Computed values

At the DFT-HSE06 level, tetragonal yttrium oxytelluride (I4/mmm, #139) shows a ΔHf of -3.14 eV atom⁻¹.
At the DFT-r2SCAN level, tetragonal PdTa (P4/nmm, #129) shows a ΔHf of -0.37 eV atom⁻¹.
According to DFT-r2SCAN, trigonal LaPbCsF6 (P3, #143) has a ΔHf of -3.49 eV atom⁻¹.
According to DFT-r2SCAN, trigonal LuLa2Se3 (P-3m1, #164) has a ΔHf of -2.10 eV atom⁻¹.
At the DFT-r2SCAN level, monoclinic Ga2Sr5 (C2/c, #15) shows a ΔHf of -0.28 eV atom⁻¹.
At the DFT-r2SCAN level, orthorhombic lithium dihydrogen phosphite (Pna21, #33) shows a ΔHf of -1.77 eV atom⁻¹.
At the r2SCAN+rVV10 level, rhombohedral Th5As4Te (R-3m, #166) shows a ΔHf of -1.53 eV atom⁻¹.
At the HSEsol level, rhombohedral ordered Ba0.5Sr0.5O (R-3m, #166) shows a ΔHf of -2.73 eV atom⁻¹.
At the r2SCAN+rVV10 level, monoclinic dibismuth tetroxide (C2/c, #15) shows a ΔHf of -1.18 eV atom⁻¹.
According to r2SCAN+rVV10, Y6WO12 (R-3) has a ΔHf of -3.68 eV atom⁻¹. In experiments on it, the formation enthalpy is -6694 kJ/mol.
At the HSEsol level, In3AlSb4 (P-43m) shows a ΔHf of -0.21 eV atom⁻¹.
According to DFT-HSE06, orthorhombic Sc2PbS4 (Pnma, #62) has a ΔHf of -1.70 eV atom⁻¹.